## MgNi4O8 (R-3m)
r2SCAN+U, with HSE06's ε∞ results
maximum zone-center phonon frequency with LO-TO splitting: 683 cm-1

## orthorhombic neodymium orthochromite
r2SCAN, with HSE06's ε∞ results
maximum zone-center phonon frequency with LO-TO splitting: 718 cm-1